Calculated properties

## MgBeSi2As3P (P1)
optB86b-vdW results
remark: doubtful: it includes the strain energy of another functional's geometry
energy of mixing from MgBeSi2As4 and MgBeSi2P4 in the I-4 structure: 2.938 meV/atom